When NaAgLi2H8N4 in #5 (+3.6% [001] uniaxial strain, lateral dimensions fixed) is calculated with HSE06@PBE, the calculated electronic band gap is 3.5 eV.